When the (11-21) surface plane of Fe2P-type Pt2Ge is calculated with PET-MAD, on structures that it relaxed and DFT didn't (remark: on the second side of (11−21), O next to Ge, H to Pt), the dissociative adsorption barrier of gas-phase H2O (MLIP, on MLIP-relaxed structures) is 0.53 eV, the dissociation barrier of adsorbed H2O (MLIP, on MLIP-relaxed structures) is 0.71 eV, the MLIP transition-state energy for H2O dissociation on MLIP-relaxed structures is 0.53 eV and the machine-learned force field (MLFF) energy of side-by-side H2O dissociation products at MLFF-optimized geometries is 0.20 eV.

We ran PET-MAD, on structures that it relaxed and DFT didn't on the (100) surface plane of inverse perovskite Ti3AlN (remark: on the TiAl side of (100), with the saddle 0.29 eV below the gas) and found that its dissociative adsorption barrier of gas-phase H2O (MLIP, on MLIP-relaxed structures) is 0.00 eV.

When the (101) surface of TiIn (P4/mmm) is calculated with PET-MAD, on structures that it relaxed and DFT didn't (remark: on (101), with the saddle 0.19 eV below the gas), the dissociative adsorption barrier of gas-phase H2O (MLIP, on MLIP-relaxed structures) is 0.00 eV.

When the (110) surface of Gd2Hf2O7 (Fd-3m) is calculated with PET-MAD, on structures that it relaxed and DFT didn't (remark: on (110), with the saddle 1.04 eV below the gas), the dissociative adsorption barrier of gas-phase H2O (MLIP, on MLIP-relaxed structures) is 0.00 eV.

We ran PET-MAD, on structures that it relaxed and DFT didn't on the (131) surface of Cr5B6 (Cmmm) (remark: on (131), O next to Cr, H to B and Cr) and found that its dissociative adsorption barrier of gas-phase H2O (MLIP, on MLIP-relaxed structures) is 0.40 eV, its dissociation barrier of adsorbed H2O (MLIP, on MLIP-relaxed structures) is 1.18 eV and its MLIP transition-state energy for H2O dissociation on MLIP-relaxed structures is 0.40 eV.

When the (11-2) surface plane of Cu1 Ge4 Hf4 (No. 12) is calculated with PET-MAD, on structures that it relaxed and DFT didn't (remark: on (11−2), with the saddle 0.50 eV below the gas), the dissociative adsorption barrier of gas-phase H2O (MLIP, on MLIP-relaxed structures) is 0.00 eV.